La$_4$Ru$_2$MnFeSi$_4$ [I-42m] by DFT (PBE) => cell volume per atom 21.1 Å³ per atom
SrHfP$_2$ [R-3m] by DFT (PBE) => electronic density of states near the Fermi level (within about 0.4 eV) 0.164 states/eV per atom
Sn$_2$GeSi [P3m1], neutral vacancy on the Sn sublattice (next to 4 Sn), 32-atom cell, chemical potentials of the pure elements by PET-OMat-S (machine-learned potential) => defect formation enthalpy ΔH$_f$ 0.67 eV
In$_2$Ga$_4$As$_5$P [Cm] by DFT (PBEsol) => energy of mixing ΔE$_{mix}$ (reference states: InGa$_2$P$_3$ and InGa$_2$As$_3$, both in space group Cm) 2.545 meV per atom